Computed values

formula & functional & interfacial work of separation [J/m²] & minimum atom–atom distance between film and substrate [Å] & interfacial dipole shift [eV] \\
\hline
Li$_2$Se (111) grown on GaS (0001) & r2SCAN+rVV10 & 0.231 & 2.88 & 0.00222 \\